PdAuSn8 [P2/c] by LDA (remark: doubtful: it includes the strain energy of another functional's geometry) => E_form -0.18 eV atom⁻¹